DFT results

Formula	Case	Functional	Remark	Result
Si(100)-(2×1):Cl with one Cl per dimer atom	etch step (*Si)2(*SiCl)SiCl + CF2(g) → (*Si)(*SiCl)SiCl-CF2-*Si (CF2 inserting into the Si-Si back bond), 1.18 nm² supercell	r2SCAN+rVV10	-	zero-point correction to the activation barrier (from the adsorbed state) 0.05 eV; zero-point correction to the transition-state energy (relative to the separated reactants) 0.06 eV; zero-point correction to the adsorption energy before reaction 0.01 eV; zero-point correction to the reaction energy (from the separated reactants to the product) 0.10 eV
α-cristobalite SiO2(101) with 4.9 single silanols per nm²	etch step (*NH)2(*O)SiF + HCl(g) → (*NH)(*O)SiClF···*NH2 (HCl adding across the Si-N back bond; NH in place of two of the site's O neighbours), 1.63 nm² cell	r2SCAN+rVV10	the saddle covers only part of the step	zero-point correction to the activation barrier (from the adsorbed state) 0.14 eV; zero-point correction to the transition-state energy (relative to the separated reactants) 0.20 eV
clean Ge(001)-2×1, with its top layer of Si	reaction Si2H6(g) → Si2H5* + H* (dissociative adsorption) at the two atoms of one dimer (bare Si and bare Si), 2.56 nm² cell	r2SCAN+rVV10	-	zero-point correction to the activation barrier (from the adsorbed state) -0.03 eV; zero-point correction to the transition-state energy (relative to the separated reactants) -0.01 eV; zero-point correction to the adsorption energy before reaction 0.02 eV; zero-point correction to the reaction energy (from the separated reactants to the product) 0.04 eV